First-principles data

formula & symmetry & system & functional & remark & result \\
\hline
MgAl2Si10O24 & P1 & - & DFT (r2SCAN) & - & density ρ 1.54 g cm⁻³; E_hull (compound itself excluded from the hull) 87 meV per atom; E_coh 6.33 eV per atom \\
Ca4 Mg1 Te5 & R-3m & - & r2SCAN+rVV10 & - & shear modulus G 27 GPa; elastic modulus (E) 67 GPa \\
MgZn2Te3O12 & P4/m & - & DFT-PBEsol & - & shear modulus G 30 GPa; elastic modulus (E) 80 GPa \\
CoPd & R-3m & (10-14) surface & DFT (r2SCAN) & - & vacuum work function 4.87 eV \\
As2 Ca2 In2 Te1 & P63/mmc & - & hybrid DFT (HSE06) & - & computed Eg (direct) 0.76 eV; computed band gap with SOC 0.70 eV \\
Li3Nb16O32 & P-1 & - & DFT (r2SCAN) & - & density ρ 5.83 g cm⁻³; E_hull (compound itself excluded from the hull) 75 meV per atom; E_coh 6.57 eV per atom; N(EF) 0.29 per eV per atom \\
Pd3Au3Zn2Al4 & P1 & (001) surface & BEEF-vdW, on RPBE's structures & - & E_ads(H) from BEEF-vdW 0.16 eV; adsorption energy ΔE_ads of CO calculated with the BEEF-vdW functional -0.67 eV; ΔE_H* − ΔE_CO* (BEEF-vdW) 0.83 eV \\
delafossite CuInO2 & - & - & r2SCAN+rVV10 & - & net spin moment 0.00 Bohr magnetons per atom \\
Cl2 S2 Ta1 & Fddd & - & hybrid DFT (HSE06) & - & computed electronic band gap 2.29 eV \\
Ag1 Cu4 O8 Zn1 & Cm & - & DFT (r2SCAN) & the magnetic order is undecided & net spin moment 0.50 Bohr magnetons per atom \\
RhZnP & Pnma & (111) surface & DFT (r2SCAN) & - & vacuum work function 4.80 eV \\
Tl2Nb4O11 & C2/m & - & r2SCAN+rVV10 & - & density ρ 6.05 g cm⁻³; E_coh 6.29 eV per atom \\